1. Cd5 S7 Se1 Zn3 [P3m1], neutral vacant Cd site (site 3 of 5), 48-atom host supercell: DFT-LDA (remark: doubtful) total spin moment per cell 0.348 μ_B, largest single-site spin moment (m$_{max}$) 0.083 μ_B